K4CuCrS4 in I222, No. 23 by PET-OMat-S (machine-learned potential) → polycrystalline shear modulus in the Voigt-Reuss-Hill approximation 10.56 GPa, Hill-averaged Young's modulus 27.83 GPa
Cd2ZnSeTe2 in Imm2, No. 44 by Stillinger-Weber (force field) → polycrystalline shear modulus in the Voigt-Reuss-Hill approximation 23.45 GPa, Hill-averaged Young's modulus 60.93 GPa, polycrystalline Poisson's ratio ν (Hill average) 0.299, longitudinal wave velocity of the polycrystalline aggregate 3.765 km/s, S-wave velocity of the polycrystalline material 2.015 km/s, θ_D^el 215.8 K
CdHgSe2 in P3m1 by PBE+D3 (remark: doubtful) → polycrystalline shear modulus in the Voigt-Reuss-Hill approximation 11.24 GPa, Hill-averaged Young's modulus 31.32 GPa, C11 64.36 GPa, C12 44.75 GPa, C13 36.17 GPa, C33 75.40 GPa
CoCu in P-6m2, No. 187 by PET-OMat-S (machine-learned potential) → polycrystalline shear modulus in the Voigt-Reuss-Hill approximation 65.43 GPa, Hill-averaged Young's modulus 174.1 GPa, C11 290.5 GPa, C12 159.5 GPa, C13 88.21 GPa, C33 295.2 GPa